Computed values

Formula & Space group & Case & Method & Remark & Result & measured \\
\hline
ordered Sn0.5Si0.5O2(010) surface & Cmmm & 12.9 Å film & LAK & doubtful: it includes the strain energy of another functional's geometry & specific surface energy 1.44 J m⁻² & - \\
fcc Au(111) surface & - & 9.4 Å film & r2SCAN & doubtful: it includes the strain energy of another functional's geometry & specific surface energy 0.85 J m⁻² & Au (Fm-3m): mean surface energy 1.35 J/m² (solid-vapor interface) \\
Ta2MoCo & Fm-3m & - & PET-OMat-S (machine-learned potential) & - & mean atomic volume 15.7 Å³/atom & - \\
In3PSb2 & P3m1 & germanium at the antimony position (site 2 of 2), 12.5% Ge & r2SCAN & - & near-Fermi-level density of states (DOS, window half-width ≈ 0.4 eV) 0.139 states/eV per atom & - \\
ordered Hf0.5Zr0.5N(11-20) surface & P-6m2 & 4.7 Å film & PET-MAD-S 1.6 (machine-learned potential) & - & specific surface energy 2.73 J m⁻² & - \\
Ga2Al2N3P & Pm & - & LDA & - & lattice parameter a 5.350 Å; lattice parameter b 3.277 Å; c-axis lattice parameter 5.770 Å & - \\
ZnWO4 & P2/c & (001) surface, 7.5 Å film & PBEsol & - & IP 7.62 eV & - \\
zhangpeishanite (BaFCl) & - & sulfur at the chlorine position, 1 in 8 & PBEsol & - & total spin magnetic moment of the cell 1 Bohr magnetons; maximum local spin moment 0.455 Bohr magnetons & - \\
GaAlO3 & R-3 & (11-20) surface, 9.8 Å film & PET-MAD-S 1.6 (machine-learned potential) & - & specific surface energy 1.92 J m⁻² & - \\
Fe3CoPdNi & P4mm & - & r2SCAN & - & near-Fermi-level density of states (DOS, window half-width ≈ 0.4 eV) 0.662 states/eV per atom; DOS spin polarization near E_F -60.53 %; maximum local spin moment 3.133 Bohr magnetons & - \\
WMoS4 & Cmmm & - & PBE & doubtful: it includes the strain energy of another functional's geometry & formation energy per atom -0.45 eV/atom & - \\
Y2O3 & R-3c & (0001) surface, 7.6 Å film & HSE06@PBE & - & calculated lowest direct band-gap energy E_dir 4.346 eV & bulk Y2O3 (Ia-3): band gap 5.5 eV \\
Zr2InC MAX phase & - & aluminum at the indium position, 1 in 8 & r2SCAN & - & near-Fermi-level density of states (DOS, window half-width ≈ 0.4 eV) 0.285 states/eV per atom & - \\
NaLiAg6 & C2/m & neutral Na vacancy, 32-atom cell, from the pure elements & PBEsol & doubtful: it includes the strain energy of another functional's geometry & defect formation energy 1.36 eV & - \\
CuAlI4 & C2/m & - & PET-OMAD-S+D3(BJ) (machine-learned potential) & - & formation energy per atom -0.72 eV/atom & - \\
Fe2PtNi & Pmmm & - & EAM (force field) & - & minimum optical phonon frequency ω_min at the Γ point (imaginary modes negative) 92.63 cm⁻¹ & - \\
Na5C3N6 & Im-3m & hydrogen at the carbon position, 1 in 6 & WC & doubtful & near-Fermi-level density of states (DOS, window half-width ≈ 0.4 eV) 0.574 states/eV per atom & - \\
zinc-blende AlP(110) surface & F-43m & 17.5 Å film & PBE & - & ⟨d_NN⟩ 2.365 Å; slab thickness d between the centres of the outermost atoms 15.94 Å; shortest interatomic distance 2.331 Å & - \\
C15 TaV2 & Fd-3m & W substituting for Ta, 1 in 8 & PBEsol & - & energy of substitution -0.06 eV & - \\
La2AgCuSi2(11-20) surface & P-6m2 & 6.4 Å film & RPBE & - & workfunction 3.15 eV & - \\
TiBiScRuO6 & R3 & - & PBE & doubtful: it includes the strain energy of another functional's geometry & formation energy referenced to the R3 phases of TiBiSc2O6 and TiBiRu2O6 -8.722 meV atom⁻¹ & - \\
BaSi6N8O & Imm2 & neutral Si interstitial, 32-atom cell & r2SCAN & - & calculated largest E_g near the Fermi energy 1.374 eV; calculated highest occupied to lowest unoccupied eigenvalue gap 1.374 eV & - \\
Ga2Al2Se3S & P3m1 & chlorine at the selenium position (site 5 of 6), 1 in 18 & PBE+D3(BJ) & doubtful: the moment doesn't fit the electron count, so bands are partly filled on this k-mesh & total spin magnetic moment of the cell 0.549 Bohr magnetons; maximum local spin moment 0.031 Bohr magnetons & - \\
CrB-type CaSi(001) surface & - & 9.7 Å film & r²SCAN+D3(BJ) & - & workfunction 3.48 eV & - \\
zinc-blende GeC & F-43m & - & GFN1-xTB (tight binding) & - & bulk modulus 159 GPa & - \\
ordered Zr0.75Ti0.25C & Pm-3m & neutral titanium-on-zirconium antisite defect, 32-atom cell, from the pure elements & MACE-MPA-0 (machine-learned potential) & - & defect formation energy 0.30 eV & - \\
LiAuSn2(10-10) surface & P-3m1 & 11.2 Å film & PET-OMAD-S (machine-learned potential) & - & specific surface energy 0.66 J m⁻² & - \\
InGaAl2Sb4 & P1 & lead at the indium position, 1 in 4 & r2SCAN & - & calculated largest E_g near the Fermi energy 0.307 eV; calculated highest occupied to lowest unoccupied eigenvalue gap 0.000 eV & - \\
Ba2SnPbO6 & I4/m & - & SCAN & doubtful: it includes the strain energy of another functional's geometry & formation energy per atom -2.24 eV/atom & - \\
ordered GaTe0.5Se0.5 & - & two-dimensional structure & HSE06@PBE & - & calculated band-gap energy 2.33 eV & - \\
monoclinic InSe & - & two-dimensional structure, 2 layers & rev-vdW-DF2 & - & energy of cleavage 0.41 J m⁻² & - \\
Sn8TeS3Se4 & - & two-dimensional structure & HSE06@PBE & - & IP 4.22 eV & - \\